First-principles data

bare Si0.5Ge0.5(100), with buckled dimers (p(2×2)), surface Si atom (bonded to Si and 2 Ge, and to P of the adsorbate; 0.7 Å below the adsorbate-free surface's top heavy atom) beside intact adsorbed PH3, coverage 0.82 per nm²; PBEsol ΔSCF on r2SCAN+rVV10 geometries (remark: its lab check passed, but had no case like this; one random arrangement of the alloy); Si 2p3/2 core-level binding energy (CLBE, from the surface's pre-adsorption vacuum level, aligned to one measured peak): 104.71 eV; binding energy offset of the silicon 2p3/2 photoemission peak from the substrate's own peak: 0.42 eV
(0001) face of beta-Si3N4 bearing 6.0 NH2 and 6.0 NH species per square nanometre, Si atom (in a molecule with no bond to the surface; bonded to 2 H and 2 N) of intact adsorbed SiH2(NEt2)2, θ = 0.67 nm⁻²; PBEsol ΔSCF on r2SCAN+rVV10 geometries (remark: its lab check passed, but had no case like this); Si 2p3/2 core-level binding energy (CLBE, from the surface's pre-adsorption vacuum level, aligned to one measured peak): 105.34 eV; binding energy offset of the silicon 2p3/2 photoemission peak from the substrate's own peak: 0.79 eV
Si(111) with a full monolayer of H, one bound to each top Si atom, surface Si atom (bonded to H and 3 Si, and to B of the adsorbate; level with the adsorbate-free surface's top heavy atom) beside intact adsorbed BH3, θ = 0.87 nm⁻²; HSE06 ΔSCF on r2SCAN+rVV10 geometries (remark: its lab check passed, but had no case like this); Si 2p3/2 core-level binding energy (CLBE, from the surface's pre-adsorption vacuum level, aligned to one measured peak): 105.01 eV; binding energy offset of the silicon 2p3/2 photoemission peak from the substrate's own peak: 0.94 eV